Calculated properties

Crystal & System & Method & Result \\
\hline
BiSbTe$_{3}$ & sheet, biaxial in-plane strain ε = +0.8% & DFT-PBEsol & average nearest-neighbor distance 3.046 Å; separation of the outermost nuclei along the surface normal 7.370 Å; minimum first-shell distance around Bi 3.043 Å; longest Bi bond length in the first coordination shell 3.229 Å \\
ordered PbS$_{0.5}$Se$_{0.5}$ & sheet, biaxial in-plane strain ε = +0.5% & DFT (LDA) & average nearest-neighbor distance 2.708 Å; separation of the outermost nuclei along the surface normal 2.830 Å; minimum first-shell distance around S 2.647 Å; longest S bond length in the first coordination shell 2.945 Å \\